{"compound": "KRhTe2", "space_group": "No. 160", "system": "Pt on the Rh site (PtRh), 1 in 7", "method": "rVV10", "calculated maximum gap around the Fermi energy [eV]": 0.368, "calculated energy gap between occupied and unoccupied states [eV]": 0.000}
{"compound": "In6AlAs5Sb2", "space_group": "No. 1", "system": "neutral interstitial Cu (Cu_i), 28-atom cell", "method": "HSE06", "calculated maximum gap around the Fermi energy [eV]": 0.269, "calculated energy gap between occupied and unoccupied states [eV]": 0.000}
{"compound": "La4MoSeS2Te8", "space_group": "No. 8", "method": "rev-vdW-DF2", "remark": "doubtful: the cell and its end members may not have kept one structure", "mixing energy relative to La2SeSTe4 and La2MoSTe4 in the Amm2 structure [meV atom⁻¹]": 16.77}
{"compound": "SnGeS2Se2", "space_group": "No. 11", "system": "2D form, 1 layer", "method": "r2SCAN+rVV10", "remark": "doubtful", "conduction-band effective mass [m_e]": 0.36}
{"compound": "IrRh", "space_group": "No. 166", "method": "r2SCAN", "unit-cell edge length a [Å]": 2.703, "unit-cell edge length c [Å]": 13.23}
{"compound": "Y6As3TeS2", "space_group": "No. 12", "system": "neutral missing As atom (VAs) (site 2 of 2), 36-atom cell, from the pure elements", "method": "PET-MAD-S 1.6 (machine-learned potential)", "defect formation energy [eV]": 3.90}
{"compound": "MgMnF4(110) surface", "space_group": "No. 15", "system": "9.2 Å film", "method": "r2SCAN", "EA [eV]": 2.27}
{"compound": "MgAgInSe3(010) surface", "space_group": "No. 8", "system": "4.2 Å film", "method": "optB88-vdW", "remark": "doubtful: it includes the strain energy of another functional's geometry", "surface energy σ [J m-2]": 0.42}
{"compound": "Rh2MoO6(001) surface", "space_group": "No. 136", "system": "4.5 Å film", "method": "PBEsol", "workfunction [eV]": 4.94}
{"compound": "WPdNi6", "space_group": "No. 123", "system": "Pt on the Pd site (PtPd), 1 in 4", "method": "optB88-vdW", "density of states within about 0.4 eV of the Fermi energy [states/eV per atom]": 1.028}
{"compound": "In8PAs7", "space_group": "No. 160", "method": "PBEsol+D3", "remark": "doubtful: it includes the strain energy of another functional's geometry", "E_f [eV per atom]": -0.21}
{"compound": "Cd2Ge2PAs3", "space_group": "C2", "system": "Sb substituting for As (site 1 of 2), 1 in 12", "method": "SOGGA11-X", "calculated maximum gap around the Fermi energy [eV]": 2.186, "calculated energy gap between occupied and unoccupied states [eV]": 2.186}
{"compound": "La2Pd4Sb3As", "space_group": "No. 115", "system": "neutral missing Pd atom (VPd) (site 2 of 3), 30-atom cell", "method": "r2SCAN+SOC", "density of states within about 0.4 eV of the Fermi energy [states/eV per atom]": 0.393}
{"compound": "Ba6Ni5O15", "space_group": "No. 155", "system": "Fe on the Ni site (FeNi) (site 3 of 3), 1 in 5", "method": "TASK", "net spin magnetic moment per cell [μ_B]": 4.003, "largest atomic spin magnetic moment [μ_B]": 2.214}
{"compound": "Na3CrO4", "system": "(100) film, about 10 Å thick (on the ordered crystal's own axes)", "method": "r2SCAN", "density of states within about 0.2 eV of the Fermi energy [states/eV per atom]": 0.378, "degree of spin polarisation around EF [%]": 100, "largest atomic spin magnetic moment [μ_B]": 1.319}
{"compound": "ZrSnS2Te2", "system": "sheet", "method": "SOGGA", "remark": "doubtful", "workfunction [eV]": 5.28}
{"compound": "Ti3Au5", "space_group": "P4/mmm", "method": "MACE-MPA-0 (machine-learned potential)", "bulk elastic modulus [GPa]": 158}
{"compound": "Cu2Ag2Al3", "space_group": "No. 1", "method": "r2SCAN", "volume [Å³/atom]": 14.6}
{"compound": "E-phase TiNiSi", "system": "neutral missing Ti atom (VTi), 24-atom cell", "method": "HISS", "density of states within about 0.4 eV of the Fermi energy [states/eV per atom]": 0.387}
{"compound": "NiCu5Al4", "space_group": "Cm", "system": "(010) surface, 8.1 Å film", "method": "r2SCAN", "workfunction [eV]": 4.71}
{"compound": "SnMoO4", "space_group": "No. 109", "method": "PET-OMat-S (machine-learned potential)", "remark": "not the ground state", "elastic stiffness c44 [GPa]": 54.73, "VRH Poisson's ratio": 0.331, "isotropic aggregate VP [km s⁻¹]": 6.826, "aggregate shear-wave velocity VS [km s⁻¹]": 3.433, "Debye temperature from elastic constants [K]": 496.8}
{"compound": "CdAl4SbAsP2Se", "space_group": "No. 6", "method": "PBEsol", "volume [Å³/atom]": 23.9}
{"compound": "Ta2WMn(110) surface", "space_group": "No. 225", "system": "4.4 Å film", "method": "HSE06", "workfunction [eV]": 4.53}
{"compound": "MnIn2GeO6", "space_group": "No. 146", "system": "Cu on the Mn site (CuMn), 1 in 4", "method": "r2SCAN", "remark": "doubtful: the run may have ended in a false, metastable or unconverged electronic or spin state", "energy of substitution [eV]": 3.06}